Simulation summary

HfMo2N3 (C2/m), C2/m order with 33% unlike pairs
functional: GGA-PBE
remark: doubtful: it includes the strain energy of another functional's geometry
enthalpy of formation: -0.79 eV/atom

monoclinic Ru2Co2NiSi10 (ruthenium cobalt nickel silicide) (Cm, #8)
functional: GGA-PBEsol
enthalpy of formation: -0.46 eV/atom

perovskite-type RbNbO3 (Amm2, #38)
functional: AM05
remark: doubtful: it includes the strain energy of another functional's geometry
enthalpy of formation: -2.43 eV/atom

orthorhombic ZrTaSiGe (Pmn21, #31)
functional: GGA-PBE
enthalpy of formation: -0.35 eV/atom

rhombohedral intermetallic GdYPt2Sn2 (R3m, #160)
functional: LAK
remark: doubtful: it includes the strain energy of another functional's geometry
enthalpy of formation: -1.01 eV/atom

trigonal LaScO3 (lanthanum scandium oxide) (P3m1, #156)
functional: SevenNet-0 (machine-learned potential)
enthalpy of formation: -3.38 eV/atom

orthorhombic Ga2Al2AsP3 (Fmm2, #42)
functional: r2SCAN+D3(BJ)
remark: doubtful: it includes the strain energy of another functional's geometry
enthalpy of formation: -0.59 eV/atom

WTeSe, sheet
functional: MACE-MPA-0 (machine-learned potential)
enthalpy of formation: -0.34 eV/atom